Simulation summary

compound, symmetry, case, theory, surface energy γ [J m-2]
Ni2CuSn, #40, "(100) face, 6.4 Å thick film", PBEsol, 1.43
Si2CGe, P-4m2, "(100) surface, 5.2 Å film", PBEsol, 1.24